Computed values

## reaction Ru(cod)(CO)3(g) + 8 HCOOH(g) → Ru(s) + 19 CO(g) + 14 H2(g), cod: 1,5-cyclooctadiene
optB88-vdW//rev-vdW-DF2 results
remark: this method missed its lab check, putting depositions too far uphill
reaction energy from total electronic energies: 21.22 eV
Gibbs free energy of reaction at 200 °C and 1 bar partial pressure of each gas: 1.32 eV
Gibbs free energy of reaction at 300 °C and 1 bar partial pressure of each gas: -2.04 eV
Gibbs free energy of reaction at 400 °C and 1 bar partial pressure of each gas: -5.41 eV